Relaxed structures from a DFT study of Zn on Ga's site at the As core of the perfect 60° dislocation in GaAs (F-43m)

They can include metastable forms and reference structures, such as a clean host or a free molecule. Learned potentials proposed many of the starting structures, and made any amorphous part.

The defect in the dipole's cell (As288Ga287Zn, charge +1), relaxed in r2SCAN:
576
Lattice="18.9511 -19.7375 -0.8986 22.6495 19.7375 0.508 0 0 16.0337" pbc="T T T"
As 24.812 -0.426 -0.206
As 23.007 -3.698 0.03
Ga 18.33 -2.87 0.019
Ga 25.315 -2.862 0.031
As 16.092 -3.744 0.106
As 20.669 -16.859 0.189
Ga 23.049 -16.033 0.178
As 23.198 -13.56 0.229
As 25.607 -10.262 0.242
Ga 20.927 -9.444 0.225
As 20.869 -6.983 0.172
As 27.957 -6.907 0.222
Ga 16.261 -6.189 0.228
Ga 23.175 -6.161 0.154
As 30.338 -3.426 0.199
Ga 16.134 -16.041 0.253
As 16.284 -13.587 0.312
Ga 25.555 -12.752 0.259
Ga 18.584 -12.737 0.258
As 18.624 -10.28 0.265
Ga 27.951 -9.423 0.29
Ga 30.301 -5.981 0.284
Ga 14.068 -9.487 0.368
As 14.008 -7.062 0.369
Ga 11.657 -3.047 0.422
As 11.783 -10.292 0.482
Ga 32.885 -2.736 0.493
As 11.164 -0.682 0.455
Ga 9.474 -6.39 0.597
As 40.474 -0.437 0.633
As 7.161 -7.058 0.703
As 9.481 -4.011 0.711
As 33.515 -0.319 0.728
Ga 35.929 0.438 0.681
As 36.473 2.859 0.823
Ga 5.176 -2.852 0.853
Ga 34.446 7.037 0.94
Ga 1.262 0.437 0.994
Ga 32.142 3.963 0.996
As 32.133 6.352 1.045
As 5.732 -0.437 1.052
Ga 8.147 0.338 1.112
As 8.828 2.754 1.148
As 29.906 3.102 1.136
Ga 29.813 10.272 1.147
Ga 27.562 7.069 1.232
As 27.522 9.489 1.245
Ga 11.347 3.468 1.304
As 11.316 6.018 1.277
Ga 13.651 6.939 1.347
As 13.66 9.458 1.29
Ga 22.977 10.283 1.345
Ga 25.336 13.59 1.323
Ga 25.442 3.743 1.417
As 18.406 6.161 1.422
As 25.312 6.187 1.352
Ga 20.713 6.988 1.41
As 20.672 9.448 1.377
Ga 16.007 10.281 1.356
As 23.033 12.739 1.369
As 16.071 12.767 1.356
Ga 18.435 13.561 1.39
As 18.642 16.024 1.445
As 25.512 16.042 1.398
Ga 21.023 16.867 1.438
As 16.248 2.846 1.497
As 23.205 2.864 1.517
Ga 18.552 3.697 1.514
As 14.44 -0.527 1.649
Ga 16.672 0.4 1.724
As 21.345 -0.432 1.787
As 28.268 -0.354 1.79
Ga 23.607 0.426 1.757
As 19.512 -3.708 2.044
Ga 21.788 -2.872 2.007
As 26.599 -3.648 2.079
Ga 14.934 -2.924 2.1
Ga 28.948 -2.765 2.133
Ga 30.272 0.899 2.07
As 17.216 -16.885 2.243
Ga 19.55 -16.023 2.202
Ga 22.042 -12.731 2.232
As 22.091 -10.263 2.23
Ga 24.419 -9.441 2.233
As 17.416 -7.007 2.232
As 24.383 -6.965 2.174
Ga 19.694 -6.164 2.169
Ga 26.712 -6.126 2.201
As 19.714 -13.563 2.253
Ga 15.189 -12.743 2.328
As 29.118 -10.309 2.312
Ga 17.484 -9.457 2.273
As 31.479 -6.879 2.318
As 15.206 -10.31 2.351
Ga 12.873 -6.297 2.4
As 12.765 -3.886 2.389
Ga 10.641 -9.548 2.515
Ga 33.86 -6.118 2.456
As 34.027 -3.635 2.502
As 10.617 -7.15 2.568
Ga 36.469 -2.862 2.557
Ga 39.386 0.417 2.649
Ga 6.074 -6.216 2.73
As 36.997 -0.434 2.669
As 6.166 -3.782 2.826
Ga 8.469 -3.108 2.75
Ga 32.581 0.724 2.774
Ga 35.472 3.776 2.844
As 35.548 6.196 2.917
As 2.274 -0.415 3.024
Ga 4.639 0.447 3.035
As 33.179 3.079 2.967
As 9.082 -0.748 3.115
As 5.207 2.87 3.097
Ga 7.649 3.633 3.136
Ga 30.997 7.101 3.074
As 30.965 9.502 3.126
Ga 28.761 3.894 3.158
As 7.758 6.123 3.172
As 28.718 6.301 3.217
Ga 10.135 6.899 3.256
As 24.112 9.454 3.341
Ga 12.488 10.328 3.272
Ga 26.394 10.3 3.265
As 26.426 12.737 3.31
As 12.658 2.71 3.355
As 26.595 2.912 3.426
As 14.874 6.129 3.376
As 21.879 6.161 3.419
Ga 17.204 6.971 3.412
Ga 24.159 7.005 3.361
As 17.179 9.447 3.369
Ga 19.509 10.265 3.38
As 19.574 12.73 3.393
Ga 21.902 13.564 3.381
As 22.1 16.022 3.443
Ga 24.431 16.889 3.412
Ga 13.137 0.251 3.539
As 19.756 2.862 3.544
Ga 14.98 3.645 3.456
Ga 22.034 3.706 3.506
Ga 27.036 0.498 3.741
As 17.869 -0.439 3.78
As 24.812 -0.429 3.802
Ga 20.137 0.418 3.756
As 23.005 -3.7 4.041
Ga 18.335 -2.873 4.031
Ga 25.314 -2.864 4.04
As 16.099 -3.744 4.12
As 20.648 -16.855 4.206
Ga 23.02 -16.011 4.198
As 23.188 -13.547 4.241
As 25.604 -10.26 4.247
Ga 20.925 -9.448 4.234
As 20.867 -6.986 4.182
As 27.957 -6.911 4.228
Ga 16.267 -6.193 4.241
Ga 23.173 -6.163 4.163
As 30.34 -3.428 4.206
Ga 16.136 -16.041 4.263
As 16.281 -13.585 4.324
Ga 18.583 -12.74 4.267
Ga 25.548 -12.749 4.263
As 18.621 -10.282 4.274
Ga 27.951 -9.428 4.293
Ga 30.301 -5.983 4.29
Ga 14.081 -9.521 4.374
As 14.029 -7.103 4.37
Ga 11.652 -3.062 4.398
As 11.799 -10.332 4.482
Ga 32.889 -2.736 4.5
As 11.142 -0.692 4.476
Ga 9.47 -6.414 4.594
As 7.156 -7.073 4.707
As 9.477 -4.028 4.698
As 40.437 -0.437 4.657
As 33.522 -0.318 4.734
Ga 35.937 0.441 4.687
Ga 5.155 -2.867 4.844
As 36.473 2.865 4.832
Ga 34.453 7.005 4.945
Ga 8.081 0.329 5.021
Ga 1.201 0.448 5.034
Ga 32.141 3.955 5.003
As 5.679 -0.443 5.051
As 29.905 3.095 5.143
As 32.134 6.341 5.052
As 8.8 2.734 5.155
Ga 27.56 7.062 5.239
Ga 29.812 10.257 5.153
Ga 11.325 3.446 5.3
As 11.309 6 5.288
As 13.655 9.448 5.298
As 27.519 9.482 5.252
Ga 25.327 13.581 5.328
Ga 25.441 3.739 5.425
As 18.398 6.151 5.43
As 25.31 6.182 5.36
Ga 13.646 6.927 5.355
Ga 20.707 6.981 5.418
As 20.666 9.441 5.384
Ga 16.002 10.274 5.365
Ga 22.97 10.277 5.352
As 23.024 12.734 5.376
As 16.066 12.761 5.365
Ga 18.428 13.557 5.401
As 25.494 16.035 5.401
As 16.236 2.836 5.506
As 23.204 2.86 5.524
Ga 18.546 3.687 5.524
As 18.629 16.02 5.459
Ga 21.003 16.864 5.46
As 14.37 -0.533 5.715
Ga 16.633 0.388 5.744
As 21.345 -0.436 5.794
As 28.269 -0.357 5.797
Ga 23.607 0.423 5.764
Ga 21.786 -2.876 6.019
As 19.508 -3.71 6.06
As 26.6 -3.65 6.086
Ga 14.946 -2.926 6.115
Ga 28.949 -2.767 6.139
Ga 30.275 0.893 6.075
Ga 19.544 -16.019 6.223
Ga 22.039 -12.727 6.249
As 22.091 -10.261 6.241
Ga 24.418 -9.44 6.24
As 17.414 -7.008 6.248
As 24.384 -6.966 6.181
Ga 19.693 -6.167 6.182
Ga 26.713 -6.128 6.207
As 17.211 -16.883 6.257
As 19.712 -13.56 6.266
Ga 15.186 -12.74 6.346
As 29.116 -10.308 6.318
Ga 17.481 -9.459 6.286
As 31.477 -6.88 6.325
As 12.796 -3.944 6.332
As 15.201 -10.304 6.379
Ga 12.887 -6.353 6.388
Ga 10.649 -9.598 6.505
As 10.632 -7.21 6.538
Ga 33.858 -6.118 6.465
As 34.023 -3.635 6.513
Ga 36.463 -2.862 6.571
Ga 6.057 -6.248 6.732
Ga 8.41 -3.188 6.718
As 36.987 -0.433 6.686
Ga 39.37 0.42 6.677
As 6.114 -3.815 6.823
Ga 32.584 0.723 6.781
Ga 35.472 3.778 6.859
As 35.545 6.199 6.939
As 2.267 -0.411 7.036
Ga 4.628 0.459 7.048
As 33.178 3.079 6.978
As 8.843 -0.784 7.077
As 5.192 2.88 7.104
Ga 7.626 3.644 7.137
Ga 30.994 7.088 7.08
As 30.962 9.487 7.132
Ga 28.76 3.887 7.166
As 7.752 6.13 7.175
As 28.715 6.293 7.225
Ga 10.13 6.902 7.261
As 24.105 9.447 7.348
Ga 12.487 10.328 7.28
Ga 26.386 10.287 7.271
As 26.41 12.722 7.316
As 12.635 2.731 7.393
As 26.593 2.908 7.434
As 14.87 6.125 7.387
As 21.877 6.157 7.426
Ga 17.205 6.967 7.422
Ga 24.157 6.999 7.368
As 17.178 9.444 7.378
Ga 19.509 10.263 7.39
As 19.574 12.729 7.403
Ga 21.904 13.563 7.392
Ga 24.436 16.889 7.427
Ga 14.991 3.642 7.474
Ga 22.035 3.702 7.513
As 22.103 16.022 7.455
As 19.758 2.859 7.551
Ga 13.193 0.331 7.684
Ga 27.038 0.495 7.748
As 17.867 -0.441 7.785
As 24.815 -0.432 7.808
Ga 20.138 0.414 7.76
As 23.009 -3.702 8.049
Ga 18.328 -2.874 8.047
Ga 25.317 -2.866 8.048
As 16.086 -3.745 8.139
As 20.654 -16.854 8.221
Ga 23.029 -16.017 8.228
Ga 20.926 -9.448 8.245
As 20.87 -6.986 8.192
As 27.957 -6.907 8.235
Ga 23.177 -6.165 8.172
As 30.339 -3.427 8.214
As 11.02 -0.91 8.183
Ga 16.133 -16.04 8.276
As 16.282 -13.586 8.336
As 23.191 -13.55 8.254
Ga 18.583 -12.739 8.279
Ga 25.548 -12.744 8.275
As 18.623 -10.282 8.284
As 25.604 -10.256 8.255
Ga 27.951 -9.424 8.3
Ga 16.258 -6.195 8.253
Ga 30.301 -5.981 8.298
Ga 11.647 -3.277 8.338
Ga 14.068 -9.495 8.4
As 14.005 -7.069 8.41
As 11.785 -10.306 8.514
Ga 32.885 -2.736 8.51
Ga 9.471 -6.553 8.563
As 9.468 -4.19 8.597
As 7.14 -7.107 8.707
As 40.449 -0.435 8.673
As 33.515 -0.318 8.746
Ga 35.928 0.44 8.702
As 36.471 2.863 8.845
Ga 5.169 -2.867 8.858
Ga 32.142 3.959 9.015
Ga 34.448 7.025 8.967
As 5.65 -0.424 9.071
Ga 1.223 0.446 9.063
Ga 7.99 0.421 9.057
As 32.133 6.347 9.065
As 8.785 2.783 9.163
As 29.905 3.1 9.154
Ga 27.556 7.05 9.248
Ga 29.798 10.229 9.159
As 11.305 6.028 9.301
As 13.657 9.456 9.306
As 27.508 9.467 9.259
Ga 25.334 13.587 9.339
Ga 11.34 3.491 9.353
Ga 25.44 3.735 9.433
As 18.405 6.157 9.439
As 25.306 6.177 9.368
Ga 13.653 6.937 9.369
Ga 20.713 6.985 9.426
As 20.671 9.446 9.394
Ga 16.006 10.278 9.374
Ga 22.976 10.281 9.362
As 23.031 12.738 9.386
As 16.069 12.765 9.374
Ga 18.432 13.56 9.411
As 25.505 16.042 9.417
As 16.251 2.847 9.519
As 23.204 2.858 9.533
Ga 18.56 3.694 9.531
As 18.634 16.023 9.469
Ga 21.011 16.866 9.474
Ga 16.646 0.401 9.745
As 14.377 -0.515 9.75
As 21.352 -0.437 9.796
As 28.269 -0.355 9.806
Ga 23.612 0.422 9.769
Ga 21.789 -2.877 10.025
As 19.512 -3.712 10.066
As 26.601 -3.649 10.095
Ga 14.903 -2.935 10.119
Ga 28.949 -2.766 10.149
Ga 30.272 0.898 10.087
Ga 19.546 -16.019 10.235
As 24.386 -6.967 10.191
Ga 19.694 -6.168 10.188
Ga 26.714 -6.127 10.216
As 17.212 -16.883 10.267
As 19.715 -13.56 10.276
Ga 22.042 -12.726 10.26
As 22.093 -10.261 10.251
As 29.119 -10.291 10.327
Ga 17.483 -9.459 10.294
Ga 24.421 -9.441 10.252
As 17.415 -7.01 10.253
As 31.48 -6.872 10.334
As 9.673 -0.914 10.289
Ga 15.186 -12.739 10.354
As 15.202 -10.304 10.385
Ga 12.852 -6.274 10.428
As 12.711 -3.845 10.427
Ga 10.639 -9.545 10.546
Ga 33.861 -6.114 10.474
As 34.025 -3.632 10.521
As 10.602 -7.144 10.597
Ga 8.591 -3.181 10.599
Ga 36.465 -2.86 10.58
Ga 6.099 -6.194 10.732
As 36.989 -0.432 10.695
Ga 39.374 0.42 10.686
As 6.243 -3.75 10.801
Ga 32.58 0.725 10.793
Ga 35.47 3.779 10.869
As 35.545 6.2 10.949
As 33.177 3.08 10.988
As 2.308 -0.41 11.059
Ga 4.696 0.436 11.136
As 5.218 2.875 11.128
Ga 30.997 7.101 11.094
As 30.962 9.503 11.147
Ga 7.65 3.667 11.18
Ga 28.762 3.894 11.177
As 7.758 6.15 11.187
As 28.718 6.301 11.235
Ga 10.135 6.927 11.281
Ga 12.491 10.338 11.289
Ga 26.403 10.309 11.28
As 26.448 12.75 11.319
As 12.674 2.77 11.404
As 26.595 2.912 11.444
As 14.886 6.149 11.397
As 21.884 6.165 11.436
Ga 17.216 6.983 11.43
Ga 24.164 7.011 11.377
As 17.186 9.457 11.387
As 24.12 9.461 11.357
Ga 19.517 10.272 11.398
As 19.582 12.736 11.411
Ga 21.912 13.569 11.402
Ga 24.453 16.896 11.446
Ga 15.007 3.671 11.48
Ga 22.04 3.71 11.522
As 22.117 16.027 11.466
As 19.764 2.866 11.561
Ga 13.131 0.329 11.678
As 17.885 -0.435 11.78
As 24.815 -0.429 11.817
Ga 20.152 0.42 11.758
Ga 27.038 0.498 11.758
Ga 18.325 -2.872 12.044
As 16.084 -3.746 12.131
As 23.009 -3.701 12.057
Ga 25.317 -2.864 12.057
As 20.661 -16.855 12.228
Ga 23.038 -16.015 12.232
As 20.87 -6.985 12.2
As 27.958 -6.905 12.246
Ga 23.177 -6.164 12.18
As 30.339 -3.425 12.224
Ga 16.132 -16.039 12.284
As 16.282 -13.585 12.343
As 23.195 -13.548 12.264
Ga 18.583 -12.738 12.287
Ga 25.554 -12.745 12.291
As 18.624 -10.281 12.292
As 25.607 -10.257 12.268
Ga 20.927 -9.447 12.253
Ga 27.952 -9.42 12.314
Ga 16.259 -6.193 12.255
Ga 30.302 -5.979 12.308
As 10.96 -0.611 12.299
Ga 14.068 -9.49 12.4
As 14.006 -7.064 12.405
As 11.788 -10.304 12.523
Ga 11.597 -2.995 12.465
Ga 32.885 -2.735 12.519
Ga 9.454 -6.338 12.61
As 7.156 -7.045 12.725
As 9.421 -3.934 12.717
As 40.455 -0.434 12.679
Ga 35.928 0.441 12.71
Ga 5.256 -2.819 12.843
As 33.515 -0.317 12.755
As 36.471 2.863 12.853
As 5.992 -0.458 12.991
Ga 32.141 3.961 13.024
Ga 34.447 7.028 12.974
Ga 1.23 0.441 13.065
As 8.907 2.841 13.149
As 32.133 6.349 13.074
Zn 8.467 0.474 13.247
As 29.905 3.102 13.164
Ga 29.815 10.28 13.17
Ga 11.362 3.556 13.344
As 11.337 6.074 13.308
Ga 27.564 7.073 13.256
As 13.668 9.477 13.315
As 27.525 9.495 13.269
Ga 25.357 13.599 13.341
Ga 25.445 3.745 13.442
As 18.411 6.167 13.448
As 25.314 6.19 13.377
Ga 13.669 6.967 13.378
Ga 20.718 6.993 13.435
As 20.678 9.454 13.402
Ga 16.014 10.291 13.383
Ga 22.984 10.289 13.369
As 23.049 12.747 13.391
As 16.074 12.774 13.382
Ga 18.437 13.565 13.419
As 25.575 16.05 13.404
As 16.257 2.86 13.527
As 23.208 2.865 13.542
Ga 18.562 3.705 13.541
As 18.639 16.026 13.476
Ga 21.016 16.868 13.48
As 14.451 -0.509 13.684
Ga 16.685 0.417 13.742
As 21.352 -0.432 13.804
As 28.268 -0.354 13.816
Ga 23.612 0.427 13.778
Ga 21.786 -2.872 14.03
As 19.508 -3.708 14.069
As 26.601 -3.647 14.105
Ga 14.927 -2.921 14.12
Ga 30.271 0.9 14.098
Ga 19.548 -16.018 14.236
As 24.386 -6.965 14.201
Ga 19.693 -6.164 14.194
Ga 26.714 -6.126 14.227
Ga 28.949 -2.764 14.158
As 17.214 -16.884 14.272
As 19.716 -13.559 14.282
Ga 22.043 -12.726 14.267
As 22.094 -10.26 14.259
As 29.12 -10.291 14.339
Ga 17.483 -9.457 14.3
Ga 24.422 -9.44 14.262
As 17.415 -7.007 14.258
As 31.48 -6.872 14.344
Ga 15.185 -12.735 14.359
As 15.202 -10.299 14.388
Ga 12.861 -6.266 14.418
As 12.743 -3.844 14.412
Ga 10.634 -9.517 14.536
Ga 33.861 -6.114 14.483
As 34.024 -3.632 14.529
As 10.602 -7.111 14.582
Ga 36.465 -2.861 14.586
As 36.988 -0.434 14.7
Ga 39.372 0.419 14.688
Ga 6.077 -6.202 14.76
Ga 8.453 -3.063 14.818
Ga 32.58 0.725 14.801
As 6.162 -3.769 14.854
Ga 35.47 3.78 14.876
As 2.38 -0.416 15.021
Ga 4.814 0.407 14.985
As 33.178 3.08 14.996
As 35.546 6.202 14.955
As 5.253 2.86 15.106
Ga 7.69 3.644 15.147
Ga 30.998 7.111 15.099
As 9.095 -0.729 15.208
Ga 28.762 3.9 15.185
As 7.769 6.135 15.199
As 28.719 6.308 15.243
As 30.964 9.515 15.152
Ga 10.14 6.925 15.289
Ga 12.492 10.339 15.3
Ga 26.398 10.306 15.291
As 26.432 12.743 15.336
As 12.666 2.734 15.379
As 14.884 6.142 15.403
As 21.884 6.166 15.444
Ga 17.212 6.981 15.439
Ga 24.163 7.01 15.386
As 17.187 9.457 15.395
As 24.116 9.459 15.366
Ga 19.518 10.273 15.406
As 19.587 12.738 15.417
Ga 21.919 13.572 15.404
Ga 24.485 16.897 15.421
As 26.596 2.916 15.453
Ga 14.987 3.657 15.487
Ga 22.039 3.711 15.531
As 22.138 16.029 15.461
Ga 13.153 0.269 15.569
As 19.764 2.867 15.57
As 17.889 -0.433 15.792
Ga 20.152 0.422 15.772
Ga 27.036 0.501 15.767
